Calculated properties

crystal & symmetry & method & V/N [A^3/atom] \\
\hline
Ga4SnAs2Se & I-42m & r2SCAN & 25 \\